Task: estimate the r²SCAN+rVV10 result for the reaction La* + F* + Hacac(g) → La(acac)* + HF(g) at a top La atom (originally bonded to 9 F) on LaF<sub>3</sub>(0001) (1.33 nm² surface cell) (remark: not checked against measurements).
Answer: ΔE of ligand uptake -0.02 eV

Q: What does RPBE//r²SCAN+rVV10 give for the reaction In(HCOO)2* + F* + HCOOH(g) → In(HCOO)3* + HF(g) at a top In atom (originally bonded to 3 O and 3 F) on fluorinated (111) facet of bixbyite In<sub>2</sub>O<sub>3</sub> carrying 3.4 F per square nanometre (1.78 nm² surface cell) (remark: not checked against measurements; a state may be metastable)?
A: The ΔE of ligand uptake is 0.59 eV.